First-principles data

| Formula | Space group | System | Method | Result |
|---|---|---|---|---|
| stannite Cu2HgSiTe4 | I-42m | Au substituting for Hg, 1 in 5 | GGA-PBEsol | calculated ε(lowest unoccupied) − ε(highest occupied) 0.000 eV |
| tetragonal Zr$_4$N$_5$ | No. 87 | (100)-oriented surface, 7.2 Å film | r²SCAN | work function φ 2.0 eV |